hydroxylated hexagonal La2O3(0001) (10.0 OH/nm²), surface O atom (bonded to 5 La; 3.3 Å below the adsorbate-free surface's top heavy atom) beside reacted Cl2 (split into 2 × Cl (on La)), 0.83 nm⁻² coverage by HSE06 ΔSCF on r²SCAN+rVV10 geometries (remark: its lab check passed, but had no case like this; one of several forms of this termination; the surface is metastable, as it has a lower form; the substrate's O line converged slowly; other products may be lower; a little less sure, as it converged slowly) → binding energy offset of the oxygen 1s photoemission peak from the substrate's own peak -0.33 eV